InAl2P2As (space group Imm2) was studied in DFT (PBEsol), where its density equals 3.722 g/cm³, its mean distance to the nearest neighbour equals 2.412 Å, its lattice constant a equals 3.999 Å, its lattice constant b equals 12.04 Å, its lattice constant c equals 5.664 Å and its mean distance from the In site to its 4 nearest neighbours equals 2.572 Å.
Within r2SCAN meta-GGA, Au3Cd (space group Fm-3m) is found to have a density of 16.02 g/cm³, a mean distance to the nearest neighbour of 2.871 Å, a lattice constant a of 6.631 Å and a mean distance from the Cd site to its 8 nearest neighbours of 2.871 Å.
As measured, TaC (cubic, Fm-3m) has a density of 14.65 g/cm³ (single crystal, 298 K). Within DFT (PBEsol), TaC (space group P63/mmc) is found to have a density of 12.42 g/cm³, a mean distance to the nearest neighbour of 2.130 Å, a lattice constant a of 3.688 Å, a lattice constant c of 4.380 Å and a mean distance from the Ta site to its 4 nearest neighbours of 2.145 Å.
Within DFT (PBE), SrSnSe2 (space group Imma) is found to have a density of 5.065 g/cm³, a mean distance to the nearest neighbour of 3.090 Å, a lattice constant a of 8.769 Å, a lattice constant b of 12.41 Å and a lattice constant c of 8.780 Å.
ordered PtSe1.5Te0.5 (space group P3m1) was studied in PBE+D3(BJ), where its density equals 9.840 g/cm³, its mean distance to the nearest neighbour equals 2.597 Å, its lattice constant a equals 3.634 Å, its lattice constant c equals 11.14 Å and its mean distance from the Pt site to its 6 nearest neighbours equals 2.604 Å.
BaPbTi2O6 (space group Pmm2) was studied in DFT (PBE), where its density equals 6.347 g/cm³, its mean distance to the nearest neighbour equals 2.026 Å, its lattice constant a equals 3.907 Å and its lattice constant b equals 7.801 Å.
Within rev-vdW-DF2, MoSbI (space group P-6m2) is found to have a density of 7.877 g/cm³, a mean distance to the nearest neighbour of 2.793 Å, a lattice constant a of 3.425 Å, a lattice constant c of 14.30 Å and a mean distance from the Mo site to its 6 nearest neighbours of 2.793 Å.
When Na2S (C1, Fm-3m) is measured, the density is 1.856 g/cm³. Within DFT (PBE), disodium sulfide (space group P63/mmc) is found to have a density of 2.078 g/cm³, a mean distance to the nearest neighbour of 2.847 Å, a lattice constant a of 4.659 Å, a lattice constant c of 6.634 Å and a shortest distance from Na to another atom of 2.690 Å.
As measured, MgSiO3 (orthoenstatite, Pbca) has a density of 3.209 g/cm³. high-temperature clinoenstatite (MgSiO3) (space group C2/c) was studied in DFT-LDA, where its density equals 3.176 g/cm³, its mean distance to the nearest neighbour equals 1.693 Å, its lattice constant a equals 10.00 Å, its lattice constant b equals 8.616 Å, its lattice constant c equals 5.270 Å and its β of the conventional cell equals 112.4 °.
Within PBE+D3(BJ), LaIBr (space group P-3m1) (P-3m1 order with 10% unlike pairs) is found to have a density of 5.339 g/cm³ and a mean distance to the nearest neighbour of 3.106 Å.
Within r2SCAN meta-GGA, ordered Sc0.625Al0.375N (space group P3m1) is found to have a density of 3.559 g/cm³, a mean distance to the nearest neighbour of 2.043 Å, a lattice constant a of 3.611 Å and a lattice constant c of 17.26 Å.
As measured, unstrained NiO (halite, Fm-3m) has a density of 6.85 g/cm³ (calculated from molar volume). Within DFT (PBE), NiO (space group Fm-3m) (+0.8% biaxial strain in the (110) plane) (remark: not the ground state) is found to have a density of 6.581 g/cm³, a mean distance to the nearest neighbour of 2.106 Å, a shortest distance from Ni to its first shell of neighbours of 2.106 Å and a longest distance from Ni to its first shell of neighbours of 2.125 Å.